First-principles data

crystal; space group; system; functional; energy of cleavage [J m-2]
titanium tribromide (TiBr₃); R-3; isolated sheet, 1L; PBE+D3(BJ); 0.26